Simulation summary

We ran r2SCAN shifted to the HSE06 gap on orthorhombic Ba<sub>2</sub>SrCrN<sub>4</sub> (space group Pmmn, #59) and found that its long-wavelength index of refraction is 2.50, its electronic contribution to the dielectric constant is 6.26, its refractive index at 589 nm is 2.75, its long-wavelength Δn is 0.073, its optical anisotropy Δn (589 nm) is 0.151 and its photon energy hν at the 1 per micron onset of direct absorption is 2.50 eV.
When Na3InCl6 (space group P-31c) is calculated with r2SCAN+rVV10 shifted to the HSE06 gap, the long-wavelength index of refraction is 1.66, the electronic contribution to the dielectric constant is 2.76, the refractive index at 589 nm is 1.69, the long-wavelength Δn is 0.009, the optical anisotropy Δn (589 nm) is 0.010 and the Abbe number is 40.
When monoclinic BaIn<sub>2</sub>O<sub>4</sub> (space group P2<sub>1</sub>/c, #14) is calculated with r2SCAN shifted to the HSE06 gap, the long-wavelength index of refraction is 2.01, the electronic contribution to the dielectric constant is 4.04, the refractive index at 589 nm is 2.07, the long-wavelength Δn is 0.014, the optical anisotropy Δn (589 nm) is 0.016 and the photon energy hν at the 1 per micron onset of direct absorption is 3.16 eV.
We ran r2SCAN+U shifted to the HSE06 gap on Bi2MgVO6 (space group P21/c) and found that its long-wavelength index of refraction is 2.43, its electronic contribution to the dielectric constant is 5.90, its refractive index at 589 nm is 2.56, its long-wavelength Δn is 0.110, its optical anisotropy Δn (589 nm) is 0.135 and its photon energy hν at the 1 per micron onset of direct absorption is 2.75 eV.
We ran r2SCAN shifted to the HSE06 gap on rhombohedral BiMg<sub>2</sub>InO<sub>6</sub> (space group R3, #146) and found that its long-wavelength index of refraction is 2.08, its electronic contribution to the dielectric constant is 4.31, its refractive index at 589 nm is 2.19, its long-wavelength Δn is 0.051, its optical anisotropy Δn (589 nm) is 0.054 and its photon energy hν at the 1 per micron onset of direct absorption is 2.74 eV.
When rhombohedral Ag<sub>2</sub>Mn<sub>3</sub>Cl<sub>8</sub> (space group R-3m, #166) is calculated with r2SCAN+U shifted to the HSE06 gap, the long-wavelength index of refraction is 1.83, the electronic contribution to the dielectric constant is 3.37, the refractive index at 589 nm is 1.87, the long-wavelength Δn is 0.010, the optical anisotropy Δn (589 nm) is 0.012 and the Abbe number is 36.
When rhombohedral Na<sub>2</sub>CuRhCl<sub>6</sub> (space group R3, #146) is calculated with r2SCAN shifted to the HSE06 gap, the long-wavelength index of refraction is 2.44, the electronic contribution to the dielectric constant is 5.93, the refractive index at 589 nm is 3.40, the long-wavelength Δn is 0.043, the optical anisotropy Δn (589 nm) is 0.150 and the photon energy hν at the 1 per micron onset of direct absorption is 2.24 eV.
When orthorhombic Sr<sub>5</sub>Ga<sub>2</sub>P<sub>6</sub> (space group Pbam, #55) is calculated with r2SCAN+rVV10 shifted to the HSE06 gap, the long-wavelength index of refraction is 2.98, the electronic contribution to the dielectric constant is 8.86, the refractive index at 589 nm is 3.55, the long-wavelength Δn is 0.153, the optical anisotropy Δn (589 nm) is 0.037 and the photon energy hν at the 1 per micron onset of direct absorption is 1.53 eV.